With DFT (r2SCAN), we obtain for Ni2RuPt in P4/mmm an average Ni Bader charge of 0.20 e, an average Ru Bader charge of 0.00 e and an average Pt Bader charge of -0.40 e.

Calculations on KMgVBr6 in C2/c, monoclinic with r2SCAN+U+rVV10 yield an average K Bader charge of 0.86 e, an average Mg Bader charge of 1.71 e, an average V Bader charge of 1.66 e and an average Br Bader charge of -0.70 e.

With DFT (r2SCAN), we obtain for ZnSc5S8 in F-43m an average Zn Bader charge of 0.97 e, an average Sc Bader charge of 1.85 e and an average S Bader charge of -1.28 e.

Calculations on Sr4Pt3Ge in Pmm2, orthorhombic with DFT (r2SCAN) yield an average Sr Bader charge of 1.35 e, an average Pt Bader charge of -1.51 e and an average Ge Bader charge of -0.86 e.

With DFT (r2SCAN), we obtain for Zr10Bi3Sb3 in P-62m, hexagonal an average Zr Bader charge of 0.98 e, an average Bi Bader charge of -1.54 e and an average Sb Bader charge of -1.71 e.

With DFT (r2SCAN), we obtain for Mn5Rh6Ge in Immm an average Mn Bader charge of 0.83 e, an average Rh Bader charge of -0.75 e and an average Ge Bader charge of 0.37 e.

With DFT (r2SCAN), we obtain for MgSnP2O7 in P-1, triclinic an average Mg Bader charge of 1.80 e, an average Sn Bader charge of 1.52 e, an average P Bader charge of 3.88 e and an average O Bader charge of -1.58 e.

With DFT (r2SCAN), we obtain for LaPd3Zn9 in C2/m, monoclinic an average La Bader charge of 1.49 e, an average Pd Bader charge of -0.73 e and an average Zn Bader charge of 0.08 e.

Calculations on ordered Ta0.5Nb0.5Te2 in P1, triclinic with r2SCAN+rVV10 yield an average Ta Bader charge of 1.16 e, an average Nb Bader charge of 1.19 e and an average Te Bader charge of -0.59 e.

With DFT (r2SCAN), we obtain for YPd2Sn in P21/m an average Y Bader charge of 1.74 e, an average Pd Bader charge of -0.90 e and an average Sn Bader charge of 0.06 e.

Calculations on Sr2ZnF6 in Cmce, orthorhombic with DFT (r2SCAN) yield an average Sr Bader charge of 1.73 e, an average Zn Bader charge of 1.50 e and an average F Bader charge of -0.83 e.

Calculations on β-BiB3O6 with DFT (r2SCAN) yield an average Bi Bader charge of 2.09 e, an average B Bader charge of 2.44 e and an average O Bader charge of -1.57 e.